Formula & Symmetry & Method & Remark & Mean electron effective mass [electron masses] \\
\hline
In3Ga3SeS2Te3 & P1 & DFT (LDA) & doubtful: it relaxed to a cell whose proportions differ from the given one's by over 8% & 0.17 \\
HgLi2Se & Fm-3m, #225 & DFT (r2SCAN) & - & 0.13 \\
Sb3ScSe2Te4 & Pm, #6 & optB88-vdW & - & 0.23 \\
Al2GaIn2N5 & I-4m2, #119 & optB86b-vdW & - & 0.14 \\